DFT results

La5Ag4Sn in P4/mmm, (110) surface, 10.5 Å film; DFT (PBEsol); surface energy per unit area: 0.83 J/m2
Ag₂AlTe₃ in Cc, (010) facet, 13.3 Å slab; r2SCAN meta-GGA; surface energy per unit area: 0.37 J/m2
PdAg₃ in P6₃/mmc, (10-10) facet, 9.8 Å slab; r2SCAN-L (remark: doubtful: it includes the strain energy of another functional's geometry); surface energy per unit area: 0.94 J/m2
orthorhombic YAlO₃, (001) facet, 5.2 Å slab; DFT (PBEsol); surface energy per unit area: 1.52 J/m2